Formula; System; Theory; Remark; ΔE relative to the polar phase [meV per 8-atom cell]
monolayer of NbOI2-type TaOClI (Cl and I on alternate bridges, with the metals paired across Cl); undistorted form, lattice and atoms fully relaxed; r²SCAN+rVV10; "not checked against measurements; it has no polar well"; 0.0